## ZnHfN2 [R-3m]
HSE06 results
calculated smallest direct gap: 3.230 eV

## Al3AuY3Si2 [P-62m, #189], (10-10) surface, 12.0 Å thick film
PBEsol results
surface energy γ: 1.26 J/m²

## HgCaSrP2 [Cmc2_1, #36], neutral P_{Hg}, relative to the pure elements, supercell of 30 atoms
r2SCAN+D3(BJ) results
energy of formation: 1.68 eV

## beta-MgMoO4 [C2/m], Ti substituting for Mg (site 2 of 2), 1 in 4
LDA results
remark: doubtful: it includes the strain energy of another functional's geometry
ΔE_sub: 0.72 eV

## Al8Ag4CaSi [P4mm, #99]
HSE06 results
density of states within about 0.4 eV of the Fermi energy: 0.230 states/eV per atom

## In2MgP2 [P6_3/mmc, #194]
MACE-MPA-0 (machine-learned potential) results
lowest zone-center optical phonon frequency (negative if imaginary): 36.25 1/cm

## Ag3CaSr [Cmcm, #63], (010) surface, 13.9 Å thick film
PBEsol results
surface energy γ: 0.58 J/m²

## Al2BP2As [I-4m2], Ge substituting for P, 1 in 18
PET-OMAD-S (machine-learned potential) results
ΔE_sub: 1.40 eV

## Mn2AlB2 MAB phase [Cmmm], W substituting for Mn, 1 in 10
LDA results
remark: doubtful: it includes the strain energy of another functional's geometry
ΔE_sub: 1.03 eV

## AgCu7 [P-6m2, #187]
PBEsol results
density of states within about 0.4 eV of the Fermi energy: 0.339 states/eV per atom
frequency of the highest optical mode at Γ in the computed cell: 252.9 1/cm
ΔE_mix vs. P63/mmc Ag and P63/mmc Cu: 52.37 meV/atom

## In4PAs2Sb [I-42m, #121]
r2SCAN+D3(BJ) results
remark: doubtful: the gap is so narrow that the bands may be inverted
conduction-band effective mass: 0.02 m0

## ordered AlP0.5As0.5 [P-6m2, #187], Si_{As}, substituted fraction x = 1/9
r2SCAN results
density of states within about 0.4 eV of the Fermi energy: 0.204 states/eV per atom

## MoTe2 [P-6m2, #187], free-standing 2D crystal, N = 2 layers
r2SCAN+rVV10 results
hole eff. mass (directional harmonic avg.): 0.629 m0

## Ir3B2 [Fdd2, #43], neutral N_{i}, supercell of 30 atoms, under boron-rich conditions
r2SCAN results
energy of formation: 3.11 eV

## Al10Ge2O19 [Cmc2_1, #36], F_{O} (site 15 of 15), substituted fraction x = 1/38
HSE06 results
calculated largest spacing between adjacent energy levels near the Fermi level: 2.086 eV
calculated E_LUMO − E_HOMO: 1.545 eV
M_tot per cell: 1 μB
largest on-site spin moment: 0.190 μB

## HfTi3C2N2 [R-3m], neutral Hf-on-Ti antisite (next to 3 C and 3 N), 32-atom cell
r2SCAN results
mean outward displacement of first-shell atoms from the defect site: 0.045 Å
largest atomic shift in the host crystal: 0.047 Å

## GaS [R-3m, #166], Li_{S}, substituted fraction x = 1/14
r2SCAN0 results
remark: doubtful
M_tot per cell: 0.495 μB
largest on-site spin moment: 0.054 μB

## Ba6IrO2 [C2/m]
HSE12s results
calculated bandgap: 0.00 eV

## SnZnNa2SSe3 [Cm, #8]
HSE06 results
average volume per atom: 25.5 Å3/atom

## Sn3Hf2Se10 [C2/m, #12]
HSE06+D3(BJ) results
calculated bandgap: 0.00 eV

## Cd2MgSTe2 [Cm, #8], (010) surface, 6.6 Å thick film
r2SCAN+D3(BJ)-ATM results
calculated smallest direct gap: 2.400 eV

## U2Co2Sn [P4/mbm], (100) surface, 3.6 Å film
PBEsol+SOC results
total magnetic moment per atom: 0.75 μB per atom

## Z-phase CrTaN [P4/nmm, #129], (110) surface, 8.5 Å thick film
PBEsol+DMFT results
maximum PM-phase persistent d-shell moment: 0.317 μB
max. d-shell μ_inst: 2.038 μB
effective mass enhancement: 1.227

## Pd7Al [Fm-3m]
r2SCAN results
a-axis length: 7.785 Å

## CaLi4Sb2 [R-3m, #166], (10-11) surface, 7.9 Å thick film
r2SCAN+rVV10 results
remark: doubtful: it includes the strain energy of another functional's geometry
surface energy γ: 0.68 J/m²

## Ni3Fe2Mn [C2/m, #12]
MACE-MPA-0 (machine-learned potential) results
formation energy: 0.01 eV per atom

## Na2UO4 [Pbam], (100) surface, 8.5 Å film
PBEsol results
surface energy γ: 0.53 J/m²

## CoCu4Al5 [C2/m], (100) surface, 15.0 Å film
HSE06 results
work function Φ: 4.09 eV

## CsRbPdSe2 [Imm2], (100) surface, 3.8 Å film
rev-vdW-DF2 results
remark: doubtful: it includes the strain energy of another functional's geometry
surface energy γ: 0.56 J/m²

## SnTe5 [P2/m], (100) surface, 11.0 Å film
HSE06 results
remark: doubtful: it includes the strain energy of another functional's geometry
surface energy γ: 0.30 J/m²

## Ni10ScLa [Pmmm, #47], neutral V_{Ni} (site 1 of 5), 24-atom simulation cell
r2SCAN results
density of states within about 0.4 eV of the Fermi energy: 0.926 states/eV per atom
spin polarization near the Fermi level: -51.94 %
M_tot per cell: 7.203 μB
largest on-site spin moment: 0.561 μB

## Ga4CdSb4S [Cm, #8]
HSE06 results
calculated bandgap: 0.71 eV